r2SCAN with HSE06 band edges predicts that a Ba_Al center in ordered Ga0.875Al0.125As [F-43m] (ordered phase of the alloy, optimal growth conditions for incorporation, chemical potentials of -2.64 eV (Ba) and -1.1 eV (Al) relative to their elemental references) (remark: not converged with the cell's size; not checked against measurements) has a formation energy with Fermi level at valence band top (charge +1) of 3.33 eV and a formation energy with Fermi level at valence band top (charge -1) of 4.39 eV.
r2SCAN predicts that the (Be_Si + P_C) complex in 4H-silicon carbide [P6_3mc] (4H polytype, charge state +1, Si site: 4 C neighbours at 1.89–1.90 Å, C site: 4 Si neighbours at 1.89 Å) (remark: the ground state's spin is unsure) has a Bader charge of C (mean over 2 atoms 2.2 Å from the defect's centre, the lower in value of 2 sorts there) of -2.63 e, a Bader charge of C (one atom 2.2 Å from the defect's centre, the higher in value of 2 sorts there) of -2.53 e, a Bader charge of Si (mean over 3 atoms 2.8 Å from the defect's centre) of 2.65 e, a Bader charge of Si (one atom 3.0 Å from the defect's centre) of 2.72 e, a Bader charge of Si (mean over 2 atoms 3.1 Å from the defect's centre) of 2.74 e and a Bader charge of C (mean over 2 atoms 3.4 Å from the defect's centre) of -2.72 e.